DFT results

Compound & Space group & Case & Functional & Remark & Result \\
\hline
hexagonal Mo1 S2 & P-6m2 & - & r2SCAN and r2SCAN+rVV10 & - & max. EO coefficient rij 0.03 pm/V; (n³r)_max 1.58 pm/V; maximum electro-optic figure of merit n³r/ε (ε along the field) 0.12 pm/V \\
tetragonal Cr1 O6 Pt1 Sn1 & P42nm & calculated at 300 K & DFT (r2SCAN) & - & third-order anharmonic force in classically sampled thermal configurations as a percent of the harmonic force 13; four-phonon percentage of the total scattering rate of heat-carrying phonons 2; tunnelling contribution as a percentage of thermal conductivity 1 \\
rhombohedral S8 Ti1 Zr3 & R-3m & calculated at 300 K & r2SCAN+rVV10 & - & frequency at 50% cumulative lattice thermal conductivity for 100 nm grains 57 cm^-1; frequency at 90% cumulative lattice thermal conductivity for 100 nm grains 142 cm^-1 \\
triclinic Ga2 S3 Se1 Zn1 & P1 & conduction-band electrons & HSE06 with spin–orbit coupling & - & thermopower S with 1e+18 carriers/cm³ at 300 K -304 μV K⁻¹; thermopower S with 1e+19 carriers/cm³ at 300 K -129 μV K⁻¹; thermopower S with 1e+20 carriers/cm³ at 300 K -35 μV K⁻¹ \\
trigonal B1 F4 Li1 & P3121 & holes in the valence band & HSE06 with spin–orbit coupling & The holes are so heavy that they may hop rather than move in bands, which the calculation assumes & thermopower S with 1e+18 carriers/cm³ at 300 K 878 μV K⁻¹; thermopower S with 1e+19 carriers/cm³ at 300 K 680 μV K⁻¹; thermopower S with 1e+20 carriers/cm³ at 300 K 482 μV K⁻¹; thermopower S with 1e+21 carriers/cm³ at 300 K 284 μV K⁻¹ \\
tysonite LaF3 & P-3c1 & - & DFT (r2SCAN) & - & wavenumber of the most intense infrared band 159 cm^-1; maximum IR mode intensity 271 km/mol; sum of IR intensities 1316 km/mol; highest polar LO phonon frequency 452 cm^-1 \\
CsLuCdTe3 & Cmcm & - & HSE06 with spin–orbit coupling & - & S_undoped(900 K) with DOS scattering 96 μV K⁻¹ \\
rhombohedral Li8 O6 Pb1 & R-3 & - & DFT (r2SCAN) & - & average on-site harmonic force constant for lithium 84 N/m; average on-site harmonic force constant for lead 373 N/m; average on-site harmonic force constant for oxygen 152 N/m \\
AgZn2InTe4 & I-42m & - & r2SCAN and r2SCAN+rVV10 & - & electronic contribution to the dielectric constant 8.69; ε_ion 2.51; index of refraction 2.95; birefringence 0.015; normal-incidence reflectance below the band gap 0.244; αel 42.1 Å³ per formula unit \\
monoclinic O5 Ru2 & C2/m & calculated at 600 K & DFT (r2SCAN) & - & ω at 50% κph accumulation 75 cm^-1; ω at 90% κph accumulation 216 cm^-1 \\
orthorhombic Be1 Cd1 O2 & Pna21 & - & DFT (r2SCAN) & - & rms vibrational amplitude of cadmium along a single axis at T = 0 K 0.039 Å; rms vibrational amplitude of beryllium along a single axis at T = 0 K 0.059 Å; rms vibrational amplitude of oxygen along a single axis at T = 0 K 0.053 Å \\
tetragonal Al1 B1 Cu2 S4 & I-4 & - & DFT (r2SCAN) & - & stiffness matrix element C11 144 GPa; stiffness matrix element C12 77.0 GPa; stiffness matrix element C13 83.8 GPa; stiffness matrix element C33 155 GPa; stiffness matrix element C44 64.8 GPa; stiffness matrix element C66 67.2 GPa \\